First-principles data

rev-vdW-DF2 run on Mo(PF3)* on the Mo/N-terminated β-Mo2N(001) surface finished: net Bader charge on the adsorbate = -0.48 e, work function change on adsorption (one adsorbate per 1.08 nm²) = 0.15 eV
r2SCAN+rVV10 run on CF2 adsorbed on AlN(0001), with three F for every four top Al atoms, coverage 1.00 per nm², intact (remark: the slab has an unscreened polarization field; at best metastable, as a reacted form is lower in r2SCAN+rVV10; a bond of the surface opens) finished: net Bader charge on the adsorbate = 0.02 e, vacuum level shift on adsorption = 0.05 eV
rev-vdW-DF2 run on Si2H6 on Ru(10-15) in the presence of preadsorbed acac (1.8 ligands/nm²), 1.69 nm² cell, acac: acetylacetonate (remark: an adsorbed state may be short-lived; only a state on top of the layer, and a chemisorbed one may have been missed; it may split as it lands) finished: net Bader charge on the adsorbate = 0.01 e, work function change on adsorption = 0.09 eV, highest harmonic wavenumber of the adsorbate = 2177 cm-1
rev-vdW-DF2 run on C2H2 on Ni-terminated δ-Ni2Si(100) (b < a < c setting) with 19.1 Si nm⁻² preadsorbed, supercell area of 1.05 nm² (remark: the surface itself rearranges; the layer rearranges into a lower form than its reference; an adsorbed state may be short-lived) finished: net Bader charge on the adsorbate = -1.36 e, work function change on adsorption = -0.19 eV, highest harmonic wavenumber of the adsorbate = 3023 cm-1
rev-vdW-DF2 run on AlHI adsorbed on the Al/Cu-terminated (001) surface of η2-CuAl, indexed with b < c < a finished: net Bader charge on the adsorbate = -0.67 e, work function change on adsorption (one adsorbate per 1.23 nm²) = 0.15 eV, highest harmonic wavenumber of the adsorbate = 1328 cm-1
rev-vdW-DF2 run on Ir(cyclo[CCH2CH2CHCHCH2CH2CH])(MeCp) adsorbed on Ir(100) (remark: an adsorbate's ring lies on the surface, and has nearly left its metal) finished: net Bader charge on the adsorbate = 0.00 e, work function change on adsorption (one adsorbate per 1.86 nm²) = -1.28 eV, highest harmonic wavenumber of the adsorbate = 3034 cm-1
rev-vdW-DF2 run on SiH3 adsorbed on Co/Si-terminated CoSi(100) precovered with 1.3 iPr-amd per nm², 1.56 nm² cell, iPr-amd: N,N'-diisopropylacetamidinate finished: net Bader charge on the adsorbate = -0.02 e, work function change on adsorption = 0.04 eV, highest harmonic wavenumber of the adsorbate = 2044 cm-1
rev-vdW-DF2 run on chd adsorbed on Mo(110) precovered with 2.3 (Cp) per nm², 1.75 nm² cell, chd: 1,3-cyclohexadiene finished: net Bader charge on the adsorbate = -1.04 e, work function change on adsorption = 0.04 eV, highest harmonic wavenumber of the adsorbate = 3059 cm-1
rev-vdW-DF2 run on SiHCl2 adsorbed on Si-terminated TaSi2(10-12) precovered with 7.9 Br per nm², 1.53 nm² cell (remark: the surface itself rearranges; the layer rearranges into a higher form than its reference, and a lower one may exist; the layer has a lower arrangement that the search missed; may include a further rebuilding of the surface) finished: net Bader charge on the adsorbate = -0.07 e, work function change on adsorption = 0.01 eV, highest harmonic wavenumber of the adsorbate = 2198 cm-1
r2SCAN+rVV10 run on TaCl5 on the chlorinated (-111) surface of monoclinic HfO2, carrying 2.3 terminal and 6.9 bridging Cl per nm², molecularly adsorbed at 0.76 per nm² finished: net Bader charge on the adsorbate = -0.06 e, vacuum level shift on adsorption = 0.40 eV
r2SCAN+rVV10 run on ZrCp(NMe2)3 adsorbed on fluorinated bixbyite Y2O3(111), with 3.1 bridging F per nm², molecularly adsorbed at 0.52 per nm² finished: net Bader charge on the adsorbate = -0.09 e, vacuum level shift on adsorption = -0.14 eV
rev-vdW-DF2 run on atomic Br adsorbate on Si-terminated t-WSi2(112) with 14.5 preadsorbed Si/nm², supercell area of 1.24 nm² (remark: the search may have missed a lower arrangement of the layer) finished: net Bader charge on the adsorbate = -0.64 e, work function change on adsorption = 0.03 eV, highest harmonic wavenumber of the adsorbate = 184 cm-1
rev-vdW-DF2 run on SiH3SiHSiH3 adsorbed on Si-terminated tetragonal MoSi2(112) precovered with 9.7 CO per nm², 1.24 nm² cell (remark: the surface itself rearranges; the layer rearranges into a lower form than its reference; the layer has a lower arrangement that the search missed; may include a further rebuilding of the surface) finished: net Bader charge on the adsorbate = 0.33 e, work function change on adsorption = -0.20 eV, highest harmonic wavenumber of the adsorbate = 2203 cm-1
rev-vdW-DF2 run on AlH3(N(CH3)3) adsorbed on Al-terminated γ-TiAl(110) precovered with 6.6 I per nm², supercell area of 1.37 nm² (remark: the layer rearranges into a higher form than its reference, and a lower one may exist; it may split as it lands; may include a further rebuilding of the surface) finished: net Bader charge on the adsorbate = -0.09 e, work function change on adsorption = -1.00 eV, highest harmonic wavenumber of the adsorbate = 3059 cm-1
rev-vdW-DF2 run on NH adsorbed on Ru/Si-terminated CsCl-type RuSi(110) precovered with 14.4 Si per nm², 0.97 nm² cell finished: net Bader charge on the adsorbate = -1.51 e, work function change on adsorption = -0.24 eV, highest harmonic wavenumber of the adsorbate = 3430 cm-1
r2SCAN+rVV10 run on SiMe4 adsorbed on bare GaN(10-10), molecularly adsorbed at 1.01 per nm² finished: net Bader charge on the adsorbate = 0.03 e, vacuum level shift on adsorption = -0.72 eV